First-principles data

According to r2SCAN + SOC, bulk Janus 3R-molybdenum sulfoselenide has a spin splitting ΔE_VB of 0.00 meV and a spin-orbit-induced spin splitting in the conduction band of 37 meV.